Q: What does G₀W₀@r²SCAN give for SiC (Pbca) (start: r²SCAN, carriers: holes)?
A: The minimum directional hole effective mass (G₀W₀) is 0.58 m_e, the one-shot GW effective mass of holes in the heaviest direction is 2.80 m_e, the assured hole DOS mass mdh from single-shot GW is 1.57 m_e, the hole complexity factor (G0W0) is 1.6 and the assured hole Fermi-surface complexity factor Nv*K* at the G₀W₀ level is 1.6.